CH4 adsorbed on the hydroxylated (010) surface of β-Ga2O3 bearing 5.8 terminal OH/nm² and 5.8 bridging OH/nm², adsorbed as the whole molecule, 0.73 per square nanometre
functional: r2SCAN+rVV10
smallest interatomic distance between non-bonded adsorbate C and surface Ga atoms: 3.41 angstrom
maximum change in C–H bond length upon adsorption: 0.004 angstrom